First-principles data

At the BEEF-vdW level, indium replacing silver in Ag2Mg9Sr [P6/mmm, #191] (sublattice concentration 1/12) shows a density of states within about 0.4 eV of the Fermi level of 0.399 states/eV per atom. According to DFT-HSE06, Ba2Pd4Sb3Sc [P-4m2, #115] has a density of states within about 0.4 eV of the Fermi level of 0.427 states/eV per atom. According to TM, HfN5NbZr3 [I4mm, #107] has a density of states within about 0.4 eV of the Fermi level of 0.358 states/eV per atom. According to AM05, Y6SbP2S3 [C2/m] has a density of states within about 0.4 eV of the Fermi level of 0.311 states/eV per atom. At the DFT-PBEsol level, As4Cu11SbSe16 [P1, #1] shows a density of states within about 0.4 eV of the Fermi level of 0.454 states/eV per atom. According to DFT-PBEsol, niobium replacing copper in copper(II) oxide [P4_2/mmc, #131] (sublattice concentration 1/16) has a density of states within about 0.4 eV of the Fermi level of 0.598 states/eV per atom. At the r2SCAN+SOC level, a neutral Sb-on-Ge antisite (site 2 of 2) in La8Ge5Sb [I-4] (28-atom cell) shows a density of states within about 0.4 eV of the Fermi level of 0.649 states/eV per atom. According to r2SCAN+D3(BJ), titanium replacing scandium (site 2 of 2) in S2Sc6Se3Si [C2/m, #12] (sublattice concentration 1/18) has a density of states within about 0.4 eV of the Fermi level of 0.458 states/eV per atom.